* SiIN(CH3)2* → SiN(CH3)2* + I* on the Si/Ti-terminated C54-TiSi2(131) surface (lattice parameters a < b < c): rev-vdW-DF2 (remark: this method missed its lab check; a bond is so stretched that an adsorbate may be little more than its pieces; the barrier may be far too high, as the path may not begin at the reactant's lowest pose; the path may not begin at the reactant's pose; the saddle is mainly another motion than the bond's breaking) activation energy from the adsorbed reactant 1.22 eV